## AgPd10Zn (C2/m, monoclinic)
optB86b-vdW results
remark: doubtful: it includes the strain energy of another functional's geometry
E_mix (ref. Pd5Zn and Pd5Ag, both C2/m): -3.063 meV per atom